Calculated properties

bare Cu(110) surface, ordered monolayer of the phosphonic acid C8H19O3P (R-PO(OH)2 → RPO3H* + ½ H2, R = octyl), 4.46 molecules per nm², 2 per cell by rev-vdW-DF2 (remark: this kind of calculation missed its lab check; such changes were mostly too negative; a thicker slab binds a little more weakly) => work function shift relative to the uncoated surface -0.47 eV
MgZnO2:H (space group Pmc2₁) with H substituting 6.25% of O, [H_O] = 2.6×10²¹ cm⁻³, ordered alloy, periodic array of neutral dopants, site beside 2 Mg and 2 Zn, at the undoped r2SCAN lattice, site symmetry m, no spin-orbit coupling by LAK on r2SCAN geometries (remark: not checked against measurements; another form is close in energy, and other methods may prefer it) => dopant-induced VB edge shift (host-core reference) -0.144 eV, Bloch character retained by the valence band edge 80 %, H share of the VB edge 0.0 %, ΔE_CBM (doped minus undoped, host cores aligned) 0.381 eV, spectral weight retained by the conduction band edge 91 %, H-projected weight of the conduction-band edge 5.5 %
the aqueous reaction H3PO4 + [Si(O)(OSiH3)3]⁻ → [Si(O)(OSiH3)2(OP(O)(OH)2)]⁻ + SiH3(OH), undissociated molecules at 1 mol/L in pure water, no explicit solvent by DLPNO-CCSD(T)/CBS//B3LYP-D4 plus ωB97M-V/SMD solvation (remark: checked against only a few measurements) => G(products) − G(reactants) at 25 °C -66.9 kJ mol⁻¹
Sb-substituted 2H-WSe2 (P63/mmc, 6.25% of the Se sublattice, 2.0×10²¹ dopants/cm³), bulk layered crystal, periodic array of neutral dopants, at the undoped r2SCAN+rVV10 lattice, no spin-orbit coupling by LAK on r2SCAN+rVV10 geometries (remark: the same calculation in HSE06 missed its lab check) => rigid-band optical effective mass of the undoped host along the c axis at the same hole density 1.44 m_0, conductivity effective mass perpendicular to c for the undoped host with rigid bands at the same hole concentration 0.738 m_0
non-crystalline In–Ga–Zn oxide with [In]:[Ga]:[Zn] = 3:1:1, Ga atom (bonded to 4 O; 3.73 Å from the defect) at interstitial H (charge +1; as a hydroxyl; nearest metals Zn at 2.4 Å, In at 2.6 Å, In at 2.7 Å, In at 2.8 Å and In at 3.4 Å) by LAK on r2SCAN geometries (remark: such values missed their lab check; a learned potential made the glass) => ⁷¹Ga quadrupole coupling C_Q (eQV_zz/h) -16.9 MHz
clean Rh(111) surface, band of the symmetric C-H stretch of CH3 bonded to Al (one mode per cell) at the reacting site before the step Cl* + AlMe2* → AlMe2Cl (earlier: AlMe2Cl monomer dissociates at its bond to Cl), 1.0 nm² cell by rev-vdW-DF2 (remark: such values missed their lab check in r2SCAN+rVV10) => harmonic normal-mode frequency 2930 1/cm
SiH3N(CH3)2* → SiH2N(CH3)2* + H* on the Si-terminated CoSi2(111) surface with 1.8 PF3/nm² preadsorbed, 1.12 nm² cell by harmonic transition-state theory on rev-vdW-DF2 (remark: this method missed its lab check on clean surfaces' barriers; may be too fast, as any rise to the separated fragments isn't counted) => log10(kf/s⁻¹) at 200 °C 8.2, log10(kf/s⁻¹) at 300 °C 9.0, log10(kf/s⁻¹) at 400 °C 9.5
Ge at the Mo(110)/Ru(0001) coincidence interface, one solute atom per 1.05 nm², matched at 15:16 surface cells, rotated by 24.7°, Ru strained by 3% and 0.9% by RPBE (remark: the same calculation in r2SCAN missed its lab check; an idealized interface, with no sites tried inside the Ru) => change in Griffith work of interfacial separation per solute atom (Rice-Wang, negative if embrittling), solute on the molybdenum fracture surface -1.01 eV
gas-phase oxidative addition Ru(Me-amd)2(CO) + CH3OH → RuH(Me-amd)2(CH3O)(CO), Me-amd: N,N'-dimethylacetamidinate by ωB97M-V//ωB97X-D3(BJ) => κ_Eckart (highest TS, 100 °C) 1.2, κ_Eckart (highest TS, 200 °C) 1.1, κ_Eckart (highest TS, 300 °C) 1.1, κ_Eckart (highest TS, 400 °C) 1.1
layer of adsorbed NH3 on aluminum-terminated NiAl (100), 1.0 nm² cell by harmonic free energies on RPBE//rev-vdW-DF2 (remark: not checked against measurements; rough, and ignores reactions) => equilibrium θ under NH3 (10 Pa, 200 °C) 0.0 per nm², equilibrium θ under NH3 (10 Pa, 300 °C) 0.0 per nm², equilibrium θ under NH3 (10 Pa, 400 °C) 0.0 per nm²
amorphous SiO2 with 4.1 OH per nm², reaction O-H* + O-Nb(OEt)4* → (O)2Nb(OEt)3* + EtOH (later ligand exchange; following O-H* + Nb(OEt)5 → O-Nb(OEt)4* + EtOH; the grafted Nb is bonded to one O and one OH of the surface), 1.45 nm² cell by rev-vdW-DF2//r2SCAN+rVV10 (remark: not checked against measurements; one patch of a glass that a learned potential made) => E(separated products) − E(initial state) 0.78 eV, reaction energy, separated-product limit, at the best site found 0.59 eV, reaction energy to the adsorbed products, before desorption -0.54 eV, ΔE for desorption of the volatile product 1.32 eV
non-crystalline In–Ga–Zn oxide with [In]:[Ga]:[Zn] = 1:1:4, O atom (bonded to 2 In and 1 Zn at 1.86 to 2.10 Å), defect-free, quenched sample 6 by DFT (r2SCAN) (remark: such values missed their lab check; a learned potential made the glass) => nuclear quadrupole coupling constant C_Q of ¹⁷O 5.22 MHz, EFG asymmetry parameter η 0.39
3C-SiC (F-43m) with Pb on 1.56% of the C sites (7.6×10²⁰ cm⁻³), periodic array of neutral dopants, at the undoped r2SCAN lattice, no spin-orbit coupling by TASK on r2SCAN geometries (remark: not checked against measurements) => calculated centre of gravity of the lowest impurity band in the gap above the valence-band edge 0.91 eV, calculated lowest in-gap impurity band, lower edge relative to the valence band maximum 0.72 eV, calculated top of the lowest impurity-state band in the gap above the valence band maximum 1.43 eV, filling fraction of the lowest-lying in-gap impurity band 100 %, Pb character of the lowest in-gap impurity band 33 %, percentage of the lowest in-gap impurity band on the neighbors of Pb 22 %
(2×1) reconstruction of clean Si(001), band of the bend of SnH bonded to three Si (2 modes per cell) at the reacting site after the step AsH3(g) → AsH2* + H* (at the two atoms of one dimer (bare Si and bare Sn)), 2.4 nm² cell by rev-vdW-DF2 (remark: the product may have lower forms) => intensity-weighted ⟨ν̃_harm⟩ 434 1/cm
clean (100)-oriented MgO surface, surface O atom (bonded to 5 Mg, and to Ti of the adsorbate; 0.2 Å above the adsorbate-free surface's top heavy atom) beside intact adsorbed Ti(OiPr)4, coverage 0.57 per nm² by r2SCAN ΔSCF on r2SCAN+rVV10 geometries (remark: its lab check passed, but had no case like this) => O 1s BE (vs. E_vac of the adsorbate-free surface, one-point calibration to experiment) 535.24 eV, oxygen 1s core-electron binding energy shift (ΔCEBE) from the same level in the substrate 1.37 eV, O 1s initial-state shift vs. the substrate line 2.01 eV, relaxation contribution to the O 1s chemical shift with respect to the substrate peak -0.64 eV
loss of one I atom from adsorbed SiHI3 to the surface, forming SiHI2* and I*, on Si-terminated Mo5Si3(110) by rev-vdW-DF2 (remark: not checked against measurements) => energy change of the surface reaction, each species adsorbed on its own -2.34 eV
[TeO(H3SiO4)2(OH)3]⁻ anion in water, octahedral, singlet, ligand bound by 2 O, protonated at O ×6; ligand, in any protonation state: silicate by B3LYP-D4/C-PCM with no outer waters => shortest tellurium–ligand oxygen bond distance 1.984 Å, longest Te–O ligand donor-atom distance 1.999 Å, d(Te–O_oxo) 1.878 Å, shortest Te–OH bond length 1.979 Å, length of the longest tellurium–hydroxide bond 1.991 Å
As-vacancy defect near the interface of pseudomorphically strained Al0.25Ga0.75As on GaAs(001), 5.0 Å into the Al0.25Ga0.75As from interface 1, at a site bonded to 1 Al + 3 Ga by TASK (remark: one site in one model; one charge is only metastable; the same calculation in HSE06 missed its lab check) => (+3/+2) charge transition level above the VBM of GaAs -0.10 eV, (+3/+1) charge transition level above the VBM of GaAs -0.31 eV, (+2/+1) charge transition level above the VBM of GaAs -0.52 eV
non-crystalline In–Ga–Zn oxide with [In]:[Ga]:[Zn] = 1:1:2, O atom (bonded to 2 Ga and 1 Zn; 3.12 Å from the defect) at an O vacancy (charge +2; the missing O was bonded to 1 In and 2 Zn; nearest metals Zn at 2.0 Å, Zn at 2.4 Å, In at 2.7 Å, Ga at 3.1 Å and Ga at 3.5 Å) by DFT (r2SCAN) (remark: such values missed their lab check; a learned potential made the glass) => nuclear quadrupole coupling constant C_Q of ¹⁷O 5.50 MHz, EFG asymmetry parameter η 0.42
gas-phase oxygen transfer TaHCp2 + N2O → TaH(O)Cp2 + N2 by transition-state theory with Eckart tunneling on PBE0-D3(BJ)//ωB97X-D3(BJ) (remark: the same calculation in ωB97M-V missed its lab check on rates; needs a change of spin, so may be far slower; another path, which needs no crossing of spins, may set the rate; overstated, as the saddle lies below the reactants; strong spin-orbit coupling is left out; a far lower saddle may exist) => log₁₀ k∞ at 100 °C (singlet PES, k∞ in cm³ molec⁻¹ s⁻¹) -14.6, log₁₀ k∞ at 200 °C (singlet PES, k∞ in cm³ molec⁻¹ s⁻¹) -14.6, log₁₀ k∞ at 300 °C (singlet PES, k∞ in cm³ molec⁻¹ s⁻¹) -14.6, log₁₀ k∞ at 400 °C (singlet PES, k∞ in cm³ molec⁻¹ s⁻¹) -14.6
the reaction (CH3)2NNH2* → CH3N(CH2)NH2* + H* on Mo(110) precovered with 2.7 CH2CHCH2 per nm², 1.12 nm² cell by harmonic transition-state theory on RPBE//rev-vdW-DF2 (remark: any barrier to entering the layer is left out; may be too fast, as any rise to the separated fragments isn't counted) => log10 of the unblocked reaction probability per gas-surface encounter at 300 °C (no blocking by the layer) -13.1
interface-adjacent O interstitial in the SiO2/GaN(1-100) heterostructure, 5.4 Å into the GaN from interface 1, bonded to 4 Ga at charge +2, bonded to 1 Ga + 1 N at charge 0 by hybrid DFT (HSE06) (remark: one site in one model; includes a wider rearrangement of the stack; the defect moves or rebonds away from this site; this method missed its lab check; includes rebonding) => defect transition level above the valence band of GaN for charge 0 → +1, without lattice relaxation after the transition -0.26 eV, E_rel (q: 0 → +1, after the vertical transition) 1.67 eV, ΔQ (+1/0) 12.0 amu^½ Å
h-BN, B_N–Al_B, at the measured lattice, charge -1, spin 1/2, about Cs symmetry, nucleus: B with 2 N at 1.46 Å and 1 B at 1.62 Å, 1.62 Å from the atom with the most spin, mean of 2 alike by hybrid DFT (HSE06) (remark: in a test radical the isotropic part was over 25% off the all-electron value) => smallest-magnitude principal value of the ¹¹B hyperfine tensor -9.66 MHz, intermediate-magnitude principal value of the ¹¹B hyperfine tensor -21.5 MHz, boron-11 HFC principal value (largest in magnitude) -24.1 MHz, core-polarization contribution to the ¹¹B isotropic hyperfine coupling constant -2.20 MHz
monoclinic HfO2, Ta_Hf–Al_Hf, charge -1, spin 1/2, about C1 symmetry, nucleus: Al with 6 O at 1.85 to 2.10 Å, part of the defect, 3.76 Å from the atom with the most spin by r2SCAN on HSE06 geometries => ²⁷Al nuclear quadrupole coupling constant (NQCC) -2.73 MHz, net unpaired spin inside the atomic Voronoi polyhedron 0.001 electrons